{"formula": "MoP2", "sg": "Pa-3", "xc": "TPSS", "mean density of states in a window of roughly ±0.4 eV centred on EF [states/eV per atom]": 0.706, "spin polarisation in the vicinity of the Fermi level [%]": 52.76, "maximum site-projected spin moment [μ_B]": 1.723}
{"formula": "Ag3SbO4", "sg": "P-43n", "xc": "GGA-PBEsol", "mean density of states in a window of roughly ±0.4 eV centred on EF [states/eV per atom]": 0.397}
{"formula": "Ni2Co2Ti3ZrGe4", "sg": "Pm", "case": "pressurized to 6 GPa", "xc": "SOGGA11", "mean density of states in a window of roughly ±0.4 eV centred on EF [states/eV per atom]": 0.733}
{"formula": "AlAuSc", "sg": "P-62c", "xc": "AM05", "mean density of states in a window of roughly ±0.4 eV centred on EF [states/eV per atom]": 0.458}
{"formula": "Bi8Ru4PdNi3", "sg": "P-3m1", "xc": "r²SCAN", "mean density of states in a window of roughly ±0.4 eV centred on EF [states/eV per atom]": 0.649}
{"formula": "MoNbSi", "sg": "Pnma", "case": "pressurized to 10 GPa", "xc": "OFR2", "mean density of states in a window of roughly ±0.4 eV centred on EF [states/eV per atom]": 0.648}
{"formula": "Cd7Ru3", "sg": "Im-3m", "xc": "r²SCAN", "mean density of states in a window of roughly ±0.4 eV centred on EF [states/eV per atom]": 0.625}
{"formula": "Pd8Sn3Pb", "sg": "Pm", "xc": "GGA-PBEsol", "mean density of states in a window of roughly ±0.4 eV centred on EF [states/eV per atom]": 0.373}
{"formula": "TlAl7Ir2Ba2", "sg": "P2/m", "xc": "LDA", "remark": "doubtful", "mean density of states in a window of roughly ±0.4 eV centred on EF [states/eV per atom]": 0.349}
{"formula": "Cu4Ti2HfSi4", "sg": "Imm2", "case": "+0.5% (010) biaxial strain", "xc": "r²SCAN", "mean density of states in a window of roughly ±0.4 eV centred on EF [states/eV per atom]": 0.484, "strain energy per atom [meV atom⁻¹]": 0.472, "mean in-plane stress (negative in compression) [GPa]": 1.426}
{"formula": "TiNbAlC", "sg": "P-3m1", "case": "P-3m1 order with 0% unlike pairs", "xc": "GGA-PBEsol", "mean density of states in a window of roughly ±0.4 eV centred on EF [states/eV per atom]": 0.344}
{"formula": "Fe12Co3Ni", "sg": "Pm-3m", "xc": "r²SCAN", "mean density of states in a window of roughly ±0.4 eV centred on EF [states/eV per atom]": 0.443, "spin polarisation in the vicinity of the Fermi level [%]": -39.09, "maximum site-projected spin moment [μ_B]": 2.917}
{"formula": "AlPt2Cr", "sg": "P4/mmm", "case": "in the CrPt2Ga lattice", "xc": "MS2", "mean density of states in a window of roughly ±0.4 eV centred on EF [states/eV per atom]": 0.380, "maximum site-projected spin moment [μ_B]": 3.380}
{"formula": "SnHgAg2Te4", "sg": "Pmm2", "xc": "PBEsol+D3(BJ)", "mean density of states in a window of roughly ±0.4 eV centred on EF [states/eV per atom]": 0.260}
{"formula": "Al6PtCoRh4", "sg": "P4/mmm", "xc": "LDA", "mean density of states in a window of roughly ±0.4 eV centred on EF [states/eV per atom]": 0.340, "maximum site-projected spin moment [μ_B]": 0.000}
{"formula": "PdPt2Co5", "sg": "R3m", "case": "spin-paired calculation", "xc": "optPBE-vdW", "mean density of states in a window of roughly ±0.4 eV centred on EF [states/eV per atom]": 2.238}
{"formula": "Ta3Pb", "sg": "I-42m", "xc": "r2SCAN+rVV10", "mean density of states in a window of roughly ±0.4 eV centred on EF [states/eV per atom]": 0.526}
{"formula": "Mo3ZrS8", "sg": "Imm2", "xc": "r2SCAN+rVV10", "remark": "doubtful: the average over energy may be far from the value at the Fermi level itself, and can even change the other way", "mean density of states in a window of roughly ±0.4 eV centred on EF [states/eV per atom]": 0.265}
{"formula": "MoVSiC3", "sg": "P3m1", "xc": "mBEEF", "mean density of states in a window of roughly ±0.4 eV centred on EF [states/eV per atom]": 0.497, "spin polarisation in the vicinity of the Fermi level [%]": 21.61, "maximum site-projected spin moment [μ_B]": 0.732}
{"formula": "W5Te8", "sg": "C2/m", "xc": "LDA", "mean density of states in a window of roughly ±0.4 eV centred on EF [states/eV per atom]": 0.598}
{"formula": "PtSnTi2Te8", "sg": "P2/m", "xc": "MGGAC", "mean density of states in a window of roughly ±0.4 eV centred on EF [states/eV per atom]": 0.396}
{"formula": "Zn2Fe5Si", "sg": "Cmmm", "xc": "HSE06", "remark": "not the ground state", "mean density of states in a window of roughly ±0.4 eV centred on EF [states/eV per atom]": 0.317, "spin polarisation in the vicinity of the Fermi level [%]": -15.98, "maximum site-projected spin moment [μ_B]": 2.909}
{"formula": "Al7NiRh2Cu4", "sg": "C2/m", "case": "in the Ru4Rh2NiAl7 lattice", "xc": "HISS", "mean density of states in a window of roughly ±0.4 eV centred on EF [states/eV per atom]": 0.226}
{"formula": "Au4Ti", "sg": "Pnma", "case": "+1.5% (001) biaxial strain", "xc": "LDA", "mean density of states in a window of roughly ±0.4 eV centred on EF [states/eV per atom]": 0.472}